First-principles data

orthorhombic SnH3BrClF (Pnma)
functional: r2SCAN+rVV10
energy of formation: -0.40 eV per atom

GePtS2Te2 (P-3m1)
functional: BEEF-vdW
energy of formation: -0.20 eV per atom

orthorhombic Ni3CoPd2Ir2Si4 (Pmm2)
functional: SevenNet-0 (machine-learned potential)
energy of formation: -0.62 eV per atom

rhombohedral Ni3CoSrO8 (R-3m)
functional: GGA-PBEsol
energy of formation: -1.28 eV per atom

monoclinic Bi2InCo2 (P21/m)
functional: GGA-PBEsol
energy of formation: 0.15 eV per atom

trigonal Nb3RuC2N2 (P3m1)
functional: MACE-MPA-0 (machine-learned potential)
energy of formation: -0.32 eV per atom

monoclinic ZrLi2Na2S2O2 (C2/m)
functional: MACE-MPA-0 (machine-learned potential)
energy of formation: -1.82 eV per atom

tetragonal GaAl2Mg (I-4m2)
functional: r²SCAN
energy of formation: 0.00 eV per atom

Au2Al3Zn (Pn-3m)
functional: r²SCAN
energy of formation: -0.39 eV per atom

monoclinic V2Zr2Si3 (C2/m)
functional: N12
remark: doubtful: it includes the strain energy of another functional's geometry
energy of formation: -0.74 eV per atom

In2Al2SeS3 (C2/m)
functional: PET-OMAD-S (machine-learned potential)
energy of formation: -0.73 eV per atom

hexagonal LiCaGe (P63/mmc)
functional: BEEF-vdW
energy of formation: -0.45 eV per atom

tetragonal Cu2O (P42/mnm)
functional: r²SCAN
energy of formation: -0.28 eV per atom
experiment: Cu2O (cuprite, Pn-3m): formation enthalpy -168.6 kJ/mol (298 K)

In2Ga3N2Sb3 (R3m)
functional: DFT-LDA
remark: doubtful: it includes the strain energy of another functional's geometry
energy of formation: 0.10 eV per atom

cubic Zr6GeSb (Pm-3)
functional: HSE
remark: doubtful: it includes the strain energy of another functional's geometry
energy of formation: -0.41 eV per atom

monoclinic AlInBSb3 (Cm), Cm-ordered, unlike-pair fraction 57%
functional: r²SCAN
remark: doubtful: it includes the strain energy of another functional's geometry
energy of formation: 0.08 eV per atom